First-principles data

## all-amorphous HfO2-on-InGaZnO4 stack, O atom (bonded to 1 H at 0.96 Å, 1 Zn at 2.15 Å and 2 In at 2.24 to 2.35 Å; bonded to the added H; 4.9 Å into the amorphous InGaZnO4 from the interface) at a Ga vacancy with added 2 H (charge -1; 4.0 Å into the amorphous InGaZnO4 from the interface) in a stack
r²SCAN ΔSCF on HSE06 geometries results
remark: atoms' shifts narrowly missed their lab check; one small model of the interface; includes a wider rearrangement of the stack; the passivant doesn't stay bonded at the defect
O 1s chemical shift relative to the same atom in the absence of the defect: 2.27 eV